{"compound": "ordered AlP0.5As0.5", "space_group": "R3m", "system": "+0.75% isotropic strain within the (0001) plane", "method": "RS-DDH", "calculated band gap [eV]": 2.09}
{"compound": "HgK2SiSe4", "space_group": "I-42m", "system": "uniaxially strained by +2.4% along [001]", "method": "DFT-LDA", "energy relative to the unstrained cell [meV/atom]": 2.983, "uniaxial stress, positive in tension [GPa]": 1.752}
{"compound": "TeSeO6", "space_group": "R-3", "system": "uniaxially strained by +2.4% along [0001]", "method": "hybrid DFT (HSE06)", "calculated band gap [eV]": 2.36}
{"compound": "Ag2CsRbTe2", "space_group": "C2/m", "method": "DFT (PBEsol)", "highest zone-centre vibration of the computed cell [cm⁻¹]": 150.9}